Calculated properties

- OH-terminated β-Ga2O3(010) with 5.8 terminal and 5.8 bridging hydroxyls per nm², Cl atom (bonded to Ga of the surface; accepting 3 H bonds from O) of reacted SiMe3Cl (split into C3H9Si (on O) and Cl (on Ga)), adsorbed at an areal density of 0.73/nm²: r2SCAN+rVV10 (remark: other products may be lower) Cl–Ga(surf) bond length 2.49 Å, closest H···acceptor contact distance in hydrogen bonds received from O–H groups 2.21 Å, height above the topmost non-hydrogen atom of the adsorbate-free surface 0.1 Å